DFT results

Crystal & Symmetry & Case & Method & Remark & Formation energy [eV] \\
\hline
Sr2Cu2SSeF2 & P4mm & neutral F vacancy, 32-atom cell, from the pure elements & r²SCAN & - & 6.8 \\
Ti$_3$GeN$_2$ & P6$_3$/mmc & neutral vacancy on the germanium sublattice ($\mathrm{V_{Ge}}$), 48-atom supercell, referenced to the pure elements & r²SCAN & - & 1.8 \\
HgZn$_5$S$_6$ & P3m1 & neutral sulfur self-interstitial ($\mathrm{S_{i}}$), 48-atom supercell, referenced to the pure elements & N12 & doubtful: it includes the strain energy of another functional's geometry & 2.0 \\
BePbZn$_6$S$_8$ & Cm & neutral vacancy on the sulfur sublattice ($\mathrm{V_{S}}$) (site 3 of 8), 32-atom supercell, referenced to the pure elements & r²SCAN & - & 2.0 \\
FeAlO4 & I41md & neutral O vacancy (next to 2 Al and 1 Fe), 36-atom cell, from the pure elements & GGA-PBEsol & not the ground state & 1.5 \\
HfZrCN & P3m1 & neutral vacancy on the hafnium sublattice ($\mathrm{V_{Hf}}$) (next to 3 C and 3 N), 32-atom supercell, referenced to the pure elements & PET-MAD-S 1.6 (machine-learned potential) & - & 6.4 \\
La$_2$Cu$_3$Si & P6$_3$/mmc & neutral vacancy on the silicon sublattice ($\mathrm{V_{Si}}$), 36-atom supercell, referenced to the pure elements & HSE & doubtful: it includes the strain energy of another functional's geometry & 2.7 \\
Fe$_4$PtNi$_3$ & Pmma & neutral interstitial oxygen ($\mathrm{O_{i}}$), 32-atom supercell, referenced to the pure elements & GGA-PBEsol & - & 0.5 \\
HfNb$_5$C$_4$ & P-1 & neutral hafnium-on-niobium antisite ($\mathrm{Hf_{Nb}}$) (site 1 of 3), 30-atom supercell, referenced to the pure elements & r²SCAN & - & -0.3 \\
Rh$_2$Pd$_7$ & P-31m & neutral rhodium-on-palladium antisite ($\mathrm{Rh_{Pd}}$) (next to 6 Pd and 6 Rh), 27-atom supercell, Pd-rich conditions & r²SCAN & - & -0.2 \\
Ga$_6$NPAs$_4$ & Cm & neutral arsenic-on-gallium antisite ($\mathrm{As_{Ga}}$) (site 4 of 6), 36-atom supercell, referenced to the pure elements & r²SCAN & - & 1.6 \\
CsNa$_2$Bi & P-3m1 & neutral vacancy on the sodium sublattice ($\mathrm{V_{Na}}$) (11-fold site), 32-atom supercell, referenced to the pure elements & r²SCAN+SOC & doubtful: it includes the strain energy of another functional's geometry & 1.2 \\